In₂Al₂As₃P (space group Amm2, #38); r²SCAN (remark: without LO-TO splitting); maximum zone-center phonon frequency (no LO-TO splitting) 387 1/cm
In₃As₂Sb (space group P3m1, #156); r²SCAN; calculated VBM–CBM gap 0.00 eV
Hf2ZrTiO8 (space group Cmm2); r²SCAN (remark: without LO-TO splitting); maximum zone-center phonon frequency (no LO-TO splitting) 801 1/cm
Ba3In2As3P (space group C2); GGA-PBEsol (remark: doubtful); static dielectric constant κ 21.5
rock-salt scandium monophosphide; r²SCAN; νH 0.224; longitudinal wave speed cL in a polycrystal 7.635 km s⁻¹; vt (polycrystal) 4.554 km s⁻¹; Debye temperature from elastic constants 563.7 K
BeZnSeTe (space group R3m, #160); PBEsol on HSE06 bands + SOC (remark: doubtful); electron mobility averaged over all directions at room temperature 717.8 cm²/(V s); basal-plane component of the electron mobility tensor at room temperature 709.2 cm²/(V s); electron mobility (∥ c, 300 K) 734.8 cm²/(V s); electron mobility μe in the loading direction at room temperature 709.2 cm²/(V s); average μe perpendicular to the stress direction at room temperature 722.0 cm²/(V s); direction-averaged hole drift mobility at room temperature 203.8 cm²/(V s)
Ta₂ZrN₃ (space group Ima2, #46); GGA-PBEsol; density of states within about 0.4 eV of the Fermi energy 0.251 states/eV per atom; Hill shear modulus 169.7 GPa; VRH Young's modulus 425.0 GPa; νH 0.253; longitudinal wave speed cL in a polycrystal 6.634 km s⁻¹; vt (polycrystal) 3.817 km s⁻¹
CoNi (space group R3̄m, #166); PBEsol+SOC; net magnetic moment μ 1.14 μ_B/atom [measured: CoNi (Fm-3m): saturation moment per atom 1.2 μB (extrapolated to 0 K and infinite field, magnetic induction)]
Cu₂GeO₂ (space group C2/c, #15); HISS; calculated VBM–CBM gap 3.07 eV
Al4PAs2Sb (space group R3m); GGA-PBEsol (remark: without LO-TO splitting); maximum zone-center phonon frequency (no LO-TO splitting) 431 1/cm
Ag3PO4 (space group P-3m1), +1% uniaxial strain along [11-20]; GGA-PBEsol (remark: without LO-TO splitting); maximum zone-center phonon frequency (no LO-TO splitting) 970 1/cm
MgAgPtZn (space group F-43m); r²SCAN; average volume per atom 15.6 A^3/atom
CdZr₂Al (space group P4/mmm, #123); GGA-PBEsol; E_f -0.34 eV/atom
NbMo (space group Imma); LDA (remark: without LO-TO splitting); maximum zone-center phonon frequency (no LO-TO splitting) 260 1/cm
CdPbBi₂ (space group I4̄2d, #122); HSE06; E_f 0.10 eV/atom
hexagonal close-packed elemental ruthenium, [11̄00] axis strained uniaxially by -2%; GGA-PBEsol; density of states within about 0.2 eV of the Fermi energy 0.778 states/eV per atom; mean carrier speed at the Fermi energy 6.717 10⁵ m/s; applied uniaxial stress (σ > 0 for tension) -11.58 GPa